Calculated properties

| Compound | Space group | Case | Functional | Remark | Result |
|---|---|---|---|---|---|
| TiSSe | - | sheet | PBEsol | - | electronic density of states near the Fermi level (within about 0.4 eV) 0.262 states/eV per atom |
| cadmium tin antimonide (Cd$_{6}$SnSb) | P4/mmm | - | r2SCAN | doubtful | electronic density of states near the Fermi level (within about 0.4 eV) 0.405 states/eV per atom |
| zinc copper oxide (ZnCu$_{2}$O$_{3}$) | Pmmn | - | PBE | - | electronic density of states near the Fermi level (within about 0.4 eV) 0.360 states/eV per atom |
| tin germanide (Sn$_{5}$Ge$_{11}$) | Pmm2 | neutral Sn vacancy defect (Vac$_{\mathrm{Sn}}$) (site 2 of 3), supercell of 32 atoms | r2SCAN | - | electronic density of states near the Fermi level (within about 0.4 eV) 0.224 states/eV per atom |
| palladium silicide (Pd$_{2}$Si) | P31m | neutral Si vacancy defect (Vac$_{\mathrm{Si}}$) (site 1 of 2), supercell of 27 atoms | PBE | - | electronic density of states near the Fermi level (within about 0.4 eV) 0.343 states/eV per atom |
| In$_{12}$Te$_{15}$Se | R3m | - | r2SCAN+rVV10 | - | electronic density of states near the Fermi level (within about 0.4 eV) 0.222 states/eV per atom |
| barium germanide (BaGe$_{5}$) | Imma | As-on-Ge substitution (As$_{\mathrm{Ge}}$) (site 1 of 3), 10% As doping | vdW-DF-cx | - | electronic density of states near the Fermi level (within about 0.4 eV) 0.323 states/eV per atom |
| lithium cobalt oxide (LiCo$_{2}$O$_{4}$) | P2/m | Fe-on-Co substitution (Fe$_{\mathrm{Co}}$) (site 2 of 2), 25% Fe doping | PBE | - | electronic density of states near the Fermi level (within about 0.4 eV) 0.548 states/eV per atom; spin polarization ratio near the Fermi energy -62.53 %; net μ$_{spin}$ per cell 2.999 μ_B; highest spin moment of any atom 1.761 μ_B |